* rutile tin dioxide (space group P4$_{2}$/mnm), Al$_\text{Sn}$–F$_\text{O}$ pair, charge +1, spin 1/2, about Cs symmetry, nucleus: Sn with 6 O at 2.03 to 2.24 Å, 2.24 Å from the atom with the most spin: DFT-HSE06 (remark: the isotropic part lacks core polarization) principal ¹¹⁹Sn hyperfine coupling constant of smallest magnitude 81.4 MHz, principal ¹¹⁹Sn hyperfine coupling constant of intermediate magnitude 85.8 MHz, A(¹¹⁹Sn) principal value (largest in magnitude) 101 MHz